Simulation summary

Formula  Space group  System  Functional  Remark  Result
monoclinic As1 O3 Sc1  No. 11  -  r²SCAN  -  formation enthalpy -2.51 eV per atom
Cr3TiTe8  P-3m1  -  r2SCAN+rVV10  -  crystallographic density D<sub>x</sub> 6.42 g/cm3; decomposition energy ΔE<sub>d</sub> (compound minus competing phases) 20 meV atom⁻¹; cohesive energy 3.49 eV per atom; N(E<sub>F</sub>) 0.40 per eV per atom
cubic perovskite BaPaO<sub>3</sub>  -  -  r²SCAN  -  G 56 GPa; elastic modulus 145 GPa
RhAu7  Fm-3m  (331) surface  r2SCAN+rVV10  -  surface formation energy 1.56 J/m²
tetragonal Ge1 Mg1 O6 Te1(210) slab  No. 102  -  r²SCAN  may be polar  surface formation energy 1.54 J/m²
cubic Be1 Co2 Si1  No. 225  -  r²SCAN  -  ΔE for the lowest-energy site swap of two unlike atoms 0.94 eV
orthorhombic Mn1 Pt5  No. 65  -  r²SCAN  -  mean formation energy of a set of vacancies 1.14 eV
Ac5Rh2O12  C2/m  -  r²SCAN  the magnetic order is undecided  largest site-resolved magnetic moment 0.70 Bohr magnetons; μ<sub>0M</sub> 0.11 T; energy gain of the FM state over the most stable alternative spin configuration -4 meV per magnetic atom
tetragonal Ga4 Sb2 Sn1 Te1(102) slab  No. 82  -  r2SCAN+rVV10  -  semi-local DFT ionization potential (IP) 4.55 eV; electron affinity (semilocal DFT) 4.14 eV
triclinic N2 W1 Y1  No. 2  -  r²SCAN  -  incompressibility 236 GPa
tetragonal Al3 V2  No. 83  -  r²SCAN  -  formation enthalpy -0.26 eV per atom
orthorhombic Ge1 In2 Mg1 N4(110) slab  No. 31  slab: large  the study of adsorption in HSE06 (starting from r2SCAN's structures)  at this coverage  H adsorption energy (HSE06) -0.88 eV